amorphous SiO2 surface with 4.1 OH groups per nm², band of the scissor of CH2 bonded to C and N (mixed with the antisymmetric deformation of CH3 bonded to C; antisymmetric deformation of CH3 bonded to N; the lower in wavenumber of 2 such; one mode per cell) at the reacting site before the step O-H* + (O)2Hf(NEtMe)2* → (O)3Hf(NEtMe)* + HNEtMe (earlier: Hf(NEtMe)4 binds at O-H and loses NEtMe as HNEtMe, then the grafted group loses NEtMe as HNEtMe to another O-H), cell area 1.5 nm² / r2SCAN+rVV10 (remark: not checked against measurements; one small patch, and a learned potential made the glass) / absolute IR intensity A per cell (E-field perpendicular to the surface): 0.2 km/mol
amorphous InGaZnO4 surface with 6.9 OH groups per nm², band of the Zr-O stretch of O bonded to two Zn and Zr (one mode per cell) at the reacting site before the step O-ZrCl3* + H2O → O-ZrCl2(OH)* + HCl (earlier: ZrCl4 binds at O-H and loses Cl as HCl), cell area 1.2 nm² / GGA-PBEsol (remark: not checked against measurements; one small patch, and a learned potential made the glass; other bonds also changed, which the equation doesn't show; rough, from few k-points) / I_IR per cell (in-plane, x + y): 37 km/mol
β-Si3N4(0001) covered with NH2 (6.0 nm⁻²) and NH (6.0 nm⁻²), band of the Mo-N stretch of NH2 bonded to Mo (one mode per cell) at the reacting site after the step N-MoF5* + NH3 → N-MoF4(NH2)* + HF (earlier: MoF6 binds at N-H and loses F as HF; one surface proton had also moved), cell area 1.5 nm² / r2SCAN+rVV10 (remark: not checked against measurements; the product may have lower forms) / absolute IR intensity A per cell (E-field perpendicular to the surface): 48 km/mol
clean Si(001)-2×1, band of the Ge-H stretch of GeH2 bonded to C and Si (the higher in wavenumber of 2 such; one mode per cell) at the reacting site after the step GeH3CH3(g) → GeH2CH3* + H* (at the two atoms of one dimer (bare Si and bare Si)), 2.4 nm² cell / rev-vdW-DF2 (remark: not checked against measurements; the product may have lower forms) / absolute IR intensity A per cell (E-field perpendicular to the surface): 32 km/mol
hydroxylated α-Al2O3(0001) slab bearing 15.3 bridging OH per square nanometer of surface, band of the bend of OH bonded to two Al (the highest in wavenumber of 4 such; one mode per cell) at the reacting site after the step O-SiMe3* + AlMe3 → O-AlMe2* + SiMe4 (earlier: SiMe3(NMe2) binds at O-H and loses NMe2 as HNMe2), cell area 1.4 nm² / rev-vdW-DF2 (remark: not checked against measurements; the product may have lower forms) / absolute IR intensity A per cell (E-field perpendicular to the surface): 3.9 km/mol
bare Mo(110), band of the torsion of CH3 bonded to C (3 modes per cell) at the reacting site after the step SiH3(NiPr2) → SiH3* + NiPr2*, 1.1 nm² cell / rev-vdW-DF2 (remark: not checked against measurements; the product may have lower forms) / absolute IR intensity A per cell (E-field perpendicular to the surface): 0.0 km/mol
Ge(100)-(2×1), with one OH and one H on each dimer, and every OH on the same side of the row, band of the antisymmetric N-C stretch of CH3 bonded to N (3 modes per cell) at the reacting site after the step O-H* + Hf(NMe2)4 → O-Hf(NMe2)3* + HNMe2, 1.3 nm² cell / GGA-PBEsol (remark: not checked against measurements; another conformer than in r2SCAN+rVV10; the product may have lower forms) / absolute IR intensity A per cell (E-field perpendicular to the surface): 41 km/mol
hydroxylated monoclinic HfO2(-111), with 2.3 terminal OH and 2.3 bridging OH per nm², band of the skeletal bend at C bonded to three C and Ru (2 modes per cell) at the reacting site after the step O-H* + Ru(EtCp)(dmpd) → O-Ru(EtCp)* + Hdmpd (dmpd = 2,4-dimethylpentadienyl), 1.3 nm² cell / r2SCAN+rVV10 (remark: not checked against measurements; the product may have lower forms) / absolute IR intensity A per cell (E-field perpendicular to the surface): 3.6 km/mol